DFT results

TiNb2TaSi4 (#25); PET-OMAD-S (machine-learned potential); average volume per atom 15 Å3/atom